Simulation summary

## 4H-CSi (space group P6_3mc), Ti_{Si}–O_{C} complex, 4H polytype, charge +1, spin 1/2, on the hexagonal site of C and the quasi-cubic site of Si, about Cs symmetry, nucleus: C with 3 Si at 1.85 to 1.86 Å and 1 Ti at 2.14 Å, 2.14 Å from the atom with the most spin
r²SCAN on HSE06 geometries results
net spin on the atom (in its Voronoi cell): 0.014 electrons

## amorphous Ga2O3, O atom (bonded to 3 Ga; 3.64 Å from the defect) at interstitial H (charge +1; as a hydroxyl; nearest metals Ga at 2.4 Å, Ga at 2.5 Å, Ga at 2.5 Å, Ga at 2.6 Å and Ga at 3.0 Å)
LAK on r²SCAN geometries results
remark: such values missed their lab check; a learned potential made the glass
quadrupole coupling C_Q of ¹⁷O: 5.15 MHz

## monoclinic ZrO2 (space group P21/c), Mg on Zr's site next to N on O's site, charge 0, spin 1/2, on the O site with 3 Zr at a mean 2.09 Å, about C1 symmetry, nucleus: Zr with 6 O at 2.05 to 2.31 Å and 1 N at 2.26 Å, 2.26 Å from the atom with the most spin
r²SCAN on HSE06 geometries results
remark: the isotropic part lacks core polarization; in a test radical the isotropic part was over 25% off the all-electron value
axial ⁹¹Zr hyperfine coupling b (A∥ = a + 2b): 0.65 MHz

## N on O's site with added H near the interface of amorphous Al2O3 on ZnO(11-20), 2.3 Å into the ZnO from interface 1
HSE results
remark: one site in one model; the passivant doesn't stay bonded at the defect; this method missed its lab check
transition level above valence band of ZnO (+3/+2): 0.69 eV
transition level above valence band of ZnO (+2/+1): 1.02 eV
transition level above valence band of ZnO (+1/0): 1.10 eV